DFT results

According to r2SCAN+rVV10, the reaction [I]* + HfCl4 → Cl* + [I]HfCl3* at a full inhibitor layer of iodoethane (bound by EtI → C2H4* + I* + ½ H2; 2.7 per nm²), less one molecule per cell, on bare W(110) surface (A = 1.48 nm² per cell) (remark: the reference layer relaxed to a lower form) has a d(Hf–I) of the reacting pair at the TS of 3.38 Å, a d(Hf–Cl) of the reacting pair at the TS of 2.69 Å and a d(Cl–W) of the reacting pair at the TS of 3.32 Å.